{"formula": "chalcopyrite GaAgTe2(110) slab", "case": "4.5-Å-thick slab", "xc": "DFT-HSE06", "ionization potential [eV]": 6.06}
{"formula": "aluminum nitride AlN", "case": "2D sheet", "xc": "DFT-r2SCAN", "ionization potential [eV]": 5.56}
{"formula": "Ga3P2As", "sg": "I-4m2", "case": "(100) surface, 5.8 Å film", "xc": "DFT-PBE", "ionization potential [eV]": 5.14}
{"formula": "cesium magnesium chloride CsMgCl3", "case": "(11-20) thin film, thickness ≈ 7 Å, indices referred to the ordered cell", "xc": "PBEsol+D3(BJ)", "ionization potential [eV]": 6.78}
{"formula": "NaCl-type SnTe(110) slab", "case": "4.5-Å-thick slab", "xc": "DFT-HSE06", "ionization potential [eV]": 4.90}
{"formula": "BiSbSeTe2", "sg": "C2/m", "case": "2D sheet, 2 layers thick", "xc": "PBE+D3(BJ)", "ionization potential [eV]": 4.91}
{"formula": "Sc2Ge2S5", "sg": "P-3m1", "case": "2D sheet, 2 layers thick", "xc": "rev-vdW-DF2", "ionization potential [eV]": 6.23}
{"formula": "ordered GeS0.5Te0.5(010) slab", "sg": "Cm", "case": "4.0-Å-thick slab", "xc": "DFT-PBEsol", "ionization potential [eV]": 5.04}
{"formula": "Cd3SSeTe(010) slab", "sg": "Imm2", "case": "8.8-Å-thick slab", "xc": "PBE+D3", "ionization potential [eV]": 5.43}
{"formula": "InGa2Se2S", "case": "sheet", "xc": "HSE06@PBE", "ionization potential [eV]": 6.30}
{"formula": "In3Se2S", "sg": "Cm", "case": "sheet, 1 layer", "xc": "HSE06@PBE", "ionization potential [eV]": 6.55}
{"formula": "Al3NPSb(010) slab", "sg": "Cm", "case": "5.4-Å-thick slab", "xc": "DFT-r2SCAN", "ionization potential [eV]": 5.18}
{"formula": "Sn2S3Se", "sg": "C2/m", "case": "sheet, 2 layers", "xc": "r2SCAN+D3(BJ)", "ionization potential [eV]": 6.58}
{"formula": "monoclinic HfO2(010) slab", "case": "5.2-Å-thick slab", "xc": "DFT-PBE", "ionization potential [eV]": 3.89}
{"formula": "AlGaSeS", "case": "sheet", "xc": "HSE06@PBE", "remark": "doubtful", "ionization potential [eV]": 6.48}
{"formula": "GeSb2Se2Te2", "case": "neutral Se vacancy (next to 3 Sb) in a sheet, 28-atom cell", "xc": "DFT-HSE06", "remark": "doubtful", "ionization potential [eV]": 6.08}
{"formula": "Al2GeSiO7(010) slab", "sg": "Cm", "case": "11.8-Å-thick slab", "xc": "DFT (LDA)", "ionization potential [eV]": 7.25}
{"formula": "ferroelectric LiNbO3", "sg": "R3c", "case": "(11-20) surface, 5.2 Å film", "xc": "WC", "ionization potential [eV]": 6.28}
{"formula": "GeSiO4", "sg": "P-421m", "case": "(100) surface, 8.5 Å film", "xc": "DFT-r2SCAN", "ionization potential [eV]": 8.87}
{"formula": "ordered AlP0.5As0.5(010) slab", "sg": "Cm", "case": "9.9-Å-thick slab", "xc": "DFT-PBEsol", "ionization potential [eV]": 5.52}
{"formula": "SiO2(10-10) slab", "sg": "R32", "case": "9.3-Å-thick slab", "xc": "WC", "ionization potential [eV]": 7.66, "lab value": "SiO2 (amorphous): ionisation energy = 9.4 eV"}
{"formula": "lead tin selenide PbSnSe2", "sg": "R-3m", "case": "(11-20)-oriented surface, 8.7-Å-thick slab", "xc": "DFT-HSE06", "ionization potential [eV]": 4.86}
{"formula": "hafnium sulfide HfS3", "sg": "P21/m", "case": "2D sheet, 2 layers thick", "xc": "PBE+D3(BJ)", "ionization potential [eV]": 5.87}
{"formula": "tin zinc oxide Sn3ZnO4", "sg": "Pmm2", "case": "2D sheet, 2 layers thick", "xc": "DFT-PBEsol", "remark": "doubtful", "ionization potential [eV]": 4.73}